Simulation summary

formula & system & theory & remark & result \\
\hline
thermal ALD of Ru on Ru(0001) from Ru(Me-amd)2(CO)2, then O3, then H2 & doses: 10 Pa for 2 s then 100 Pa for 10 s then 100 Pa for 10 s, with 5 s purges, Me-amd: N,N'-dimethylacetamidinate & a mean-field microkinetic model on rev-vdW-DF2 (worse than guessing on published processes) & this model missed its lab check; the model has no sink for the precursor's carbon, so any that stays limits growth; no growth of Ru, with solid RuO2 favoured; that may be false, as this functional puts deposition too far uphill & net growth per cycle (GPC) of Ru at 100 °C 0.00 atoms/nm² \\
thermal ALD of RuSi on Ru/Si-terminated CsCl-type RuSi(110) from Ru(Me-amd)2(CO)2, then SiH4, then H2 & doses: 10 Pa for 2 s then 100 Pa for 10 s then 100 Pa for 10 s, with 5 s purges, Me-amd: N,N'-dimethylacetamidinate & a mean-field microkinetic model on RPBE//rev-vdW-DF2 (worse than guessing on published processes) & this model missed its lab check; growth from the precursor alone may be false; the model has no sink for the precursor's carbon, so any that stays limits growth; saturation is unsure, as dense layers rebuild the surface; no growth of RuSi; that may be false, as this functional puts deposition too far uphill & net growth per cycle (GPC) of Ru at 100 °C 0.00 atoms/nm²; net growth per cycle (GPC) of Si at 100 °C 0.00 atoms/nm²; net growth per cycle (GPC) of Ru at 200 °C 0.00 atoms/nm²; net growth per cycle (GPC) of Si at 200 °C 0.00 atoms/nm²; net growth per cycle (GPC) of Ru at 300 °C 0.00 atoms/nm²; net growth per cycle (GPC) of Si at 300 °C 0.00 atoms/nm² \\